Co1 Pd3 (Pm-3m, cubic), neutral Pd_Co, 32-atom cell / PBE / average displacement of first-nearest-neighbor atoms away from the defect site 0.041 angstrom / max. displacement of host atoms 0.041 angstrom
Cd5 Hg1 S6 (Cm, monoclinic), neutral V_Cd (site 1 of 5), 24-atom cell / PBEsol (remark: doubtful) / cell spin magnetic moment 0.281 μB / largest local magnetic moment (spin contribution) 0.044 μB
L12 Pt3Ni (Pm-3m, cubic), neutral V_Ni, 32-atom cell / PBE / electronic DOS in a window of about ±0.4 eV centered on the Fermi energy 1.412 states/eV per atom / spin polarization near the Fermi level -1.34 % / largest local magnetic moment (spin contribution) 0.898 μB
Se1 Te5 (P2, monoclinic), Bi_Te (site 3 of 3), 1 in 20 / PBE (remark: doubtful) / substitution energy 0.0 eV
(110) C2 Hf5 N3 surface (I4/mmm, tetragonal), 9.1 Å film / PBEsol / surface energy σ 1.7 J/m2
(110) CsCl-type CsI surface (Pm-3m, cubic), 6.6 Å film / PBE / valence band maximum below the vacuum level 5.0 eV [experiment: CsI (Pm-3m): ionisation energy 6.45 eV (photoelectric threshold)]
Ge1 Si7 (Cm, monoclinic), neutral V_Ge, 32-atom cell, Ge-rich / SCAN (remark: doubtful: it includes the strain energy of another functional's geometry) / formation energy 3.1 eV
As1 Bi2 Cs3 F18 (P-3, trigonal) / PBEsol+D3(BJ) (remark: doubtful: it includes the strain energy of another functional's geometry) / formation enthalpy -2.4 eV atom⁻¹
Mo1 S1 Se1 (P-3m1, trigonal), 2D form, 2 layers / PBE+D3(BJ) / cleavage energy 0.6 J/m2
PtAg (P-6m2) / PET-OMat-S (machine-learned potential) / average volume per atom 16 Å³/atom
(001) Ca1 Mg1 Si1 surface (Pnma, orthorhombic), 12.4 Å film / PBE / electron affinity 2.5 eV
(100) orthorhombic RuB2 surface, 5.7 Å film / r²SCAN / electronic DOS in a window of about ±0.2 eV centered on the Fermi energy 0.333 states/eV per atom